DFT results

Q: What does DFT-r2SCAN give for Ta4Be2C5 in P-3m1?
A: The transport spin polarisation Pt (negative for minority spin) is 0.00 %, the minimum plasma frequency over all directions is 2.78 eV, the max. eigenvalue of the ωp tensor is 5.86 eV, the ρλ is 14.2 10⁻¹⁶ Ω m², the resistivity–mean free path product along the most favorable axis is 10.8 10⁻¹⁶ Ω m² and the ρ × λ (worst-case axis) is 39.5 10⁻¹⁶ Ω m².